Crystal	Space group	Functional	ΔH_f [eV atom⁻¹]
Al₂BaGeO₆	#148	DFT-r2SCAN	-2.91